Calculated properties

Within r2SCAN ΔSCF on r2SCAN+rVV10 geometries, a surface Ga atom (bonded to 3 O, and to N of the adsorbate; 1.1 Å below the adsorbate-free surface's top heavy atom) beside the adsorbed product of the step O-Zr(C5H5)(NMe2)2* + H2O → O-Zr(C5H5)(NMe2)(OH)* + HNMe2 (earlier: ZrCp(NMe2)3 binds at O-H and loses NMe2 as HNMe2) on amorphous InGaZnO$_4$ with 6.9 OH groups/nm² (coverage 0.86 per nm²) (remark: its lab check passed, but had no case like this; one small patch, and a learned potential made the glass; the surface is metastable, as it has a lower form; the product may have lower forms) is found to have a Ga 2p3/2 chemical shift referenced to the substrate's own Ga 2p3/2 line of 0.21 eV, a Ga 2p3/2 BE shift from the substrate line (initial-state part only) of 0.04 eV and a Ga 2p3/2 final-state shift vs. the substrate line of 0.17 eV.

Pt substituting for Te in alpha-TeO$_2$ (#92) (in the growth that favours it most, with chemical potentials relative to the elements of 0 eV for Pt and -0.97 eV for Te) was studied in r2SCAN with HSE06 band edges (remark: not converged with the cell's size; not checked against measurements), where its formation energy E$_f$ of the defect with charge -4 for a Fermi level at the top of the valence band equals 12.91 eV.

Within r2SCAN on r2SCAN+rVV10 geometries, a polar o-phase (Pca21) ZrO$_2$ (011) film with 8 layers of metal ions and vacuum on both sides (polar axis c, bare) (remark: not checked against measurements; it may have no barrier to the lower form; only metastable) is found to have a vacuum level difference between the polar faces (positive minus negative) of -1.73 eV.

surface-bound Co(CH$_3$CH(CH$_3$)NC(CH$_2$)NCH(CH$_3$)CH$_3$) on CoSi$_2$ (110), Co/Si-terminated was studied in rev-vdW-DF2 (remark: this method missed its lab check), where its formation energy (reference phases: Co(s), CH$_4$(g), NH$_3$(g), H$_2$(g)) equals 5.00 eV.

Within LAK on r2SCAN geometries, a metal with a share of the trapped electrons at an O vacancy holding one H (charge -1; with two electrons trapped on metals) in amorphous In-Zn oxide (In:Zn = 1:3) (remark: such values missed their lab check, which had only other elements; a learned potential made the glass; most sites may ionize in a larger cell; some sites aren't minima in HSE06; some sites include a lasting rearrangement of the glass; most sites are probably less stable than at charge +1) is found to have a mean magnitude of the ¹¹⁵In quadrupolar coupling constant C_Q over 21 sites where that atom is In of 253 MHz, a smallest absolute ¹¹⁵In quadrupole coupling constant C_Q among 21 sites where the atom is In of 79 MHz, a largest absolute ¹¹⁵In quadrupole coupling constant C_Q among 21 sites where the atom is In of 441 MHz, a variability (1 SD) in the magnitude of the ¹¹⁵In QCC (C_Q) across 21 In-occupied sites of 84 MHz, an average magnitude of C_Q = e²qQ/h for ¹¹⁵In over the 3 sites with In–O coordination number 3 of 412 MHz and an average magnitude of C_Q = e²qQ/h for ¹¹⁵In over the 11 sites with In–O coordination number 4 of 224 MHz.

an extra Ru atom in amorphous GeSe (Fermi level at mid-gap) was studied in HSE06 on r2SCAN geometries (remark: not checked against measurements; a learned potential made the glass), where its thermodynamically stable charge state equals 0.00 e.

Within LAK on r2SCAN geometries, crystalline AlP (F-43m) containing 6.25 Sn_Al impurities per hundred Al sites (1.5×10²¹ cm⁻³) (periodic array of neutral dopants, at the undoped r2SCAN lattice, no spin-orbit coupling) (remark: not checked against measurements) is found to have a VBM shift upon doping, with host-core alignment of -0.075 eV, a Bloch spectral weight of the VB edge of 99 %, a Sn character of the VBM of 1.8 %, a CBM shift upon doping, with host-core alignment of -0.102 eV, a CBM spectral weight of 99 % and a CBM weight on Sn of 8.9 %.

An In atom (bonded to 6 O at 2.09 to 2.36 Å) (the lower in coupling of 2 such) in amorphous InGaZnO_x (In/Ga/Zn molar ratio 3/2/1) (defect-free, quenched sample 5) was studied in HSE06 on r2SCAN geometries (remark: such values missed their lab check, which had only other elements; a learned potential made the glass), where its ¹¹⁵In quadrupolar coupling constant C_Q equals -260 MHz.

Within DFT (r2SCAN), an O atom (bonded to 4 Zn at 1.95 to 2.11 Å) in amorphous InGaZnO_x (In/Ga/Zn molar ratio 1/3/6) (defect-free, quenched sample 6) (remark: such values missed their lab check; a learned potential made the glass) is found to have a ¹⁷O NMR quadrupolar coupling parameter C_Q of 3.48 MHz and an EFG tensor asymmetry of 0.30.

Within ωB97X-D3(BJ), the reactant complex of the gas-phase protolysis Ir(acac)(cod) + HN(CH3)2 → Ir(N(CH3)2)(cod) + Hacac (singlet; Hacac: acetylacetone (enol), acac: acetylacetonate, cod: 1,5-cyclooctadiene) is found to have an Ir-O bond length (bond that breaks during the reaction) of 2.08 angstrom, a Mayer bond order of the Ir–O bond broken in the reaction of 0.71, a H-N bond length (bond that breaks during the reaction) of 1.02 angstrom, a Mayer bond order of the H–N bond broken in the reaction of 0.93, an iridium–nitrogen distance for the bond that the reaction forms of 2.38 angstrom and a Mayer bond order (MBO) of the Ir–N bond created during the reaction of 0.21.

Within LAK on r2SCAN geometries, a Ga atom (bonded to 4 O; 2.55 Å from the defect) at interstitial H (charge +1; as a hydroxyl; nearest metals Ga at 2.3 Å, Zn at 2.4 Å, Ga at 2.5 Å, Ga at 2.5 Å and Zn at 2.6 Å) in Ga-Zn-O in the amorphous phase (Ga:Zn at. ratio 2:1) (remark: such values missed their lab check; a learned potential made the glass) is found to have a C_Q(⁷¹Ga) of 12.8 MHz.

gaseous SnEtCl3 (name: trichloro(ethyl)tin) was studied in binary-encounter-Bethe (BEB) theory on Hartree-Fock orbitals with an ωB97M-V threshold (remark: this method missed its lab check), where its peak total electron-impact ionisation cross-section equals 17.4 Å².